Computed values

Q: What does DFT (r2SCAN) give for YAgO (P4/nmm)?
A: The E_f is -2.2 eV atom⁻¹.

Task: estimate the r2SCAN+rVV10 result for HfK2TeSe2 (Cmcm).
Answer: E_f -1.4 eV atom⁻¹

Q: What does DFT (r2SCAN) give for AlZrSc (P4/nmm)?
A: The E_f is -0.3 eV atom⁻¹.

Task: estimate the DFT (r2SCAN) result for CuPdRhZr (Pmmm).
Answer: E_f -0.7 eV atom⁻¹